Computed values

BaHfAs2O8 in P-3
functional: GGA-PBEsol
shear modulus (Hill average): 28.24 GPa
Young's modulus (Hill average): 66.06 GPa
elastic constant C11: 63.76 GPa
elastic constant C12: 0.15 GPa
elastic constant C13: 28.47 GPa

CaPbF6 (calcium hexafluoroplumbate) in R-3
functional: SevenNet-0 (machine-learned potential)
remark: doubtful: it relaxed to a cell whose proportions differ from the given one's by over 8%
shear modulus (Hill average): 14.87 GPa
Young's modulus (Hill average): 33.48 GPa
elastic constant C11: 27.79 GPa
elastic constant C12: -2.52 GPa
elastic constant C13: 15.85 GPa
elastic constant C33: 44.76 GPa

InGa5Sb3As3 in P3m1
functional: PET-MAD-S 1.6 (machine-learned potential)
shear modulus (Hill average): 32.07 GPa
Young's modulus (Hill average): 80.47 GPa
elastic constant C11: 100.1 GPa
elastic constant C12: 36.36 GPa
elastic constant C13: 24.34 GPa
elastic constant C33: 122.0 GPa

RbLi2Bi in R3m
functional: PET-OMat-S (machine-learned potential)
shear modulus (Hill average): 5.71 GPa
Young's modulus (Hill average): 15.02 GPa
elastic constant C11: 40.47 GPa
elastic constant C12: 7.43 GPa
elastic constant C13: 1.41 GPa
elastic constant C33: 25.68 GPa

Ti4RuAlC2 in P-6m2
functional: PET-OMat-S (machine-learned potential)
shear modulus (Hill average): 68.32 GPa
Young's modulus (Hill average): 179.5 GPa
elastic constant C11: 286.7 GPa
elastic constant C12: 101.0 GPa
elastic constant C13: 88.12 GPa
elastic constant C33: 320.1 GPa

WRh in P4/mmm
functional: PET-OMat-S (machine-learned potential)
shear modulus (Hill average): 145.3 GPa
Young's modulus (Hill average): 372.8 GPa
elastic constant C11: 575.2 GPa
elastic constant C12: 98.98 GPa
elastic constant C13: 191.2 GPa
elastic constant C33: 465.6 GPa

Sc4P3S in Pm-3m
functional: PET-OMAD-S (machine-learned potential)
shear modulus (Hill average): 65.01 GPa
Young's modulus (Hill average): 161.2 GPa
highest zone-centre vibration of the computed cell: 343.5 cm⁻¹
energy of mixing from ScS and ScP in the Fm-3m structure: -46.81 meV/atom
Poisson's ratio (Hill average): 0.240
longitudinal speed of sound in a polycrystal: 7.313 km/s

In2AlP2Bi in P-3m1
functional: PET-MAD-S 1.6 (machine-learned potential)
shear modulus (Hill average): 15.81 GPa
Young's modulus (Hill average): 43.89 GPa
elastic constant C11: 108.9 GPa
elastic constant C12: 52.90 GPa
elastic constant C13: 46.07 GPa
elastic constant C33: 86.83 GPa

In3AlAs2SbP in Cm
functional: PET-OMAD-S (machine-learned potential)
shear modulus (Hill average): 25.56 GPa
Young's modulus (Hill average): 66.49 GPa
highest zone-centre vibration of the computed cell: 361.0 cm⁻¹
energy of mixing from In3AlAs2Sb2 and In3AlAs2P2 in the Cmm2 structure: 13.56 meV/atom
Poisson's ratio (Hill average): 0.301
Vickers hardness (empirical estimate): 3.860 GPa

Ge2SO3 in P2_1
functional: SevenNet-0 (machine-learned potential)
shear modulus (Hill average): 18.40 GPa
Young's modulus (Hill average): 43.17 GPa
highest zone-centre vibration of the computed cell: 819.3 cm⁻¹
energy of mixing from GeO2 and GeS2 in the P41212 structure: 55.53 meV/atom
Poisson's ratio (Hill average): 0.173
longitudinal speed of sound in a polycrystal: 3.678 km/s

Nb4Cu in C2/m
functional: MACE-MPA-0 (machine-learned potential)
shear modulus (Hill average): 45.37 GPa
Young's modulus (Hill average): 124.5 GPa
Poisson's ratio (Hill average): 0.372
longitudinal speed of sound in a polycrystal: 5.144 km/s
transverse speed of sound in a polycrystal: 2.323 km/s
elastic Debye temperature: 302.2 K

Al5NP3As in Imm2
functional: GFN1-xTB (tight binding)
shear modulus (Hill average): 33.52 GPa
Young's modulus (Hill average): 87.00 GPa
Poisson's ratio (Hill average): 0.298
Vickers hardness (empirical estimate): 5.061 GPa
longitudinal speed of sound in a polycrystal: 6.565 km/s
transverse speed of sound in a polycrystal: 3.522 km/s